In$_5$GaP$_6$ (P3m1), under uniaxial strain of +1.5% in the [0001] direction, other dimensions fixed
functional: DFT-PBEsol
hole effective mass m$_h$* harmonically averaged over directions: 0.110 m_e
energy difference ΔE with respect to the unstrained lattice: 2.188 meV per atom
uniaxial stress (+ tensile, − compressive): 1.935 GPa

CdSnO$_3$ (C2/m)
functional: DFT-PBE
remark: doubtful
hole effective mass m$_h$* harmonically averaged over directions: 4.073 m_e